[DFT-PBEsol] TaC [Fm-3m], randomly placed H atoms on C sites, 5.8 per 100 lattice sites, or 12% of the C sites: shortest distance from H to the nearest H = 2.84 Å, shortest distance from H to the nearest C = 2.98 Å, shortest distance from H to the nearest Ta = 2.02 Å, shortest distance from C to the nearest C = 3.09 Å, shortest distance from C to the nearest Ta = 2.13 Å, shortest distance from Ta to the nearest Ta = 3.03 Å